We ran HSE06 on C_O defect near the interface between amorphous HfO2 and the amorphous In3GaZn2O8 beneath it (2.5 Å into the a-In3GaZn2O8 from interface 1) (remark: one site in one model; one charge is only metastable; the glass itself may hold the carrier; includes a wider rearrangement of the stack; this method missed its lab check) and found that its transition level above valence band of amorphous In3GaZn2O8 (+1/0) is 3.06 eV and its transition level above valence band of amorphous In3GaZn2O8 (0/-1) is 2.96 eV.
When interstitial O near the interface of amorphous Al2O3 on amorphous In3GaZn2O8 (2.4 Å into the amorphous In3GaZn2O8 from interface 1, bonded to 2 Ga + 1 O at charge +2, bonded to 2 Ga + 1 Zn at charge -2) is calculated with TASK (remark: one site in one model; the glass itself may hold the carrier; the defect moves or rebonds away from this site; not converged with the cell's size; its depth differs with its charge; the same calculation in HSE06 missed its lab check), the transition level above valence band of amorphous In3GaZn2O8 (0/-2) is 0.32 eV.